compound & case & functional & deformation energy of the surface [eV] & deformation energy of the adsorbate [eV] & interaction energy of the deformed adsorbate and surface [eV] & nonlocal dispersion term of the adsorption energy [eV] & zero-point energy change on adsorption [eV] & highest harmonic wavenumber of the adsorbate [cm-1] \\
\hline
N2 adsorbed on bare α-Al2O3(0001) & coverage 0.73 per nm², intact & r2SCAN+rVV10 & 0.07 & 0.00 & -0.56 & -0.09 & 0.05 & 2445 \\